Task: estimate the DFT-PBEsol result for the (100) surface of UCu2Ge2 (I4/mmm) (7.9 Å film).
Answer: computed band-gap energy 0.00 eV
Experiment gives bulk UCu2Ge2 (ThCr2Si2 type, I4/mmm) a band gap of 0 eV (a metal, no gap).

Task: estimate the r2SCAN-L result for Sn replacing Cu (Sn$_\text{Cu}$) in infinite-layer CaCuO$_{2}$ (8.33% Sn).
Answer: density of states N(E) averaged over approximately E$_{F}$ ± 0.4 eV 0.148 states/eV per atom

Q: What does WC give for the (1 1 0) surface plane of tetragonal TaMo$_{2}$ (P4/mmm) (6.7 Å film)?
A: The work function is 4.45 eV.

Task: estimate the r2SCAN+SOC result for the (1 1 0) surface plane of tetragonal MgLa$_{2}$ (P4/mmm) (10.6 Å film) (remark: doubtful: it includes the strain energy of another functional's geometry).
Answer: surface energy σ 0.77 J/m^2

Task: estimate the MS-PBEl result for a neutral Te vacancy (site 3 of 3) in Hf2TiSe3Te3 (P3m1) (36-atom cell, from the pure elements) (remark: doubtful: it includes the strain energy of another functional's geometry).
Answer: defect formation energy 2.40 eV

Task: estimate the HSEsol+SOC result for the (11$\bar{2}$0) surface plane of trigonal CsPbTlBr$_{6}$ (P312) (7.5 Å film).
Answer: electron affinity χ 4.51 eV

Q: What does DFT-HSE06 give for the (11-20) surface of Ta2VC2 (R-3m) (6.1 Å film) (remark: doubtful: it includes the strain energy of another functional's geometry)?
A: The surface energy σ is 3.68 J/m^2.

Q: What does DFT-PBEsol give for Sb replacing Co (Sb$_\text{Co}$) in hexagonal Co$_{3}$N (P6$_{3}$22) (1 in 18)?
A: The substitution energy is 1.82 eV.

Q: What does DFT-HSE06 give for a neutral vacant Zn site (Va$_\text{Zn}$) (site 2 of 2) in orthorhombic ordered Mg$_{0.5}$Zn$_{0.5}$O (Cmmm) (24-atom cell) (remark: doubtful: the moment doesn't fit the electron count, so bands are partly filled on this k-mesh)?
A: The computed largest spacing between adjacent energy levels near the Fermi level is 2.342 eV, the computed HOMO-LUMO gap is 0.000 eV, the total spin magnetic moment of the cell is 1 μ_B and the largest local spin magnetic moment μ$_{spin}$ is 0.196 μ_B.
Measurements on Mg0.5Zn0.5O (alloy) find a band gap of 4.5 eV (film).

Task: estimate the r2SCAN+SOC result for Ga replacing Nb (Ga$_\text{Nb}$) (12-fold site) in tetragonal Nb$_{3}$B$_{2}$ (P4/mbm) (1 in 18).
Answer: density of states N(E) averaged over approximately E$_{F}$ ± 0.4 eV 0.319 states/eV per atom

Q: What does DFT-PBEsol give for a (110) film of WIr (about 8 Å thick ({100} on the underlying cubic axes))?
A: The density of states N(E) averaged over approximately E$_{F}$ ± 0.2 eV is 0.924 states/eV per atom.

Q: What does r2SCAN+D3(BJ)-ATM give for Re replacing Ti (Re$_\text{Ti}$) in antiferrodistortive SrTiO$_{3}$ (1 in 8)?
A: The substitution energy is 5.56 eV.

Task: estimate the DFT (LDA) result for tetragonal Pu$_{2}$Pd$_{2}$In (P4/mbm) (remark: not the ground state; doubtful: it includes the strain energy of another functional's geometry).
Answer: ΔH$_{f}$ -0.48 eV atom⁻¹

Q: What does r2SCAN+rVV10 give for a neutral Te-on-Bi antisite defect (Te$_\text{Bi}$) (site 3 of 4) in monoclinic ordered Bi$_{2}$S$_{1.5}$Te$_{1.5}$ (Cm) (30-atom cell, from the pure elements) (remark: doubtful: it includes the strain energy of another functional's geometry)?
A: The defect formation energy is 1.88 eV.

Task: estimate the optB88-vdW result for orthorhombic ordered K$_{1.75}$Na$_{0.25}$O (Imm2).
Answer: excess enthalpy over a mechanical mixture of P42/mnm K$_{2}$O and P42/mnm Na$_{2}$O 9.077 meV atom⁻¹

Q: What does DFT-HSE06 give for Cs2SO3 (P-3m1)?
A: The computed band-gap energy is 5.51 eV.

Task: estimate the DFT-r2SCAN result for the (1 0 0) surface plane of tetragonal La$_{5}$SnTe$_{4}$ (I4/m) (10.2 Å film).
Answer: mean distance to the closest neighbouring atom 3.149 Å, extent of the slab's atomic coordinates along the surface normal 9.513 Å and minimum nearest-neighbour distance 3.070 Å

Task: estimate the HISS result for the (11$\bar{2}$0) surface plane of hexagonal TaMo$_{2}$CN$_{2}$ (P$\bar{6}$m2) (4.3 Å film).
Answer: density of states N(E) averaged over approximately E$_{F}$ ± 0.2 eV 0.402 states/eV per atom

Q: What does DFT-PBEsol give for the (110) surface of Sr2MgSn (Fm-3m) (14.2 Å film)?
A: The surface energy σ is 0.58 J/m^2.

Q: What does DFT-HSE06 give for the (1 0 0) surface plane of orthorhombic SrMgPd (Pnma) (11.3 Å film)?
A: The work function is 3.63 eV.

Task: estimate the r2SCAN+SOC result for the (110) surface of WRu2Si (P4/mmm) (4.0 Å film).
Answer: density of states N(E) averaged over approximately E$_{F}$ ± 0.2 eV 1.029 states/eV per atom

Task: estimate the DFT-HSE06 result for monoclinic BaAg$_{2}$TiF$_{8}$ (P2/m).
Answer: computed largest spacing between adjacent energy levels near the Fermi level 4.120 eV and computed HOMO-LUMO gap 4.120 eV

Q: What does mBEEF give for the (1 0 0) surface plane of monoclinic Sc$_{2}$Ga$_{3}$AlN$_{6}$ (C2/m) (9.1 Å film)?
A: The ionization potential is 4.49 eV.

Q: What does PET-OMat-S (machine-learned potential) give for the (110) surface of Pt3Si (C2/m) (9.1 Å film)?
A: The surface energy σ is 1.28 J/m^2.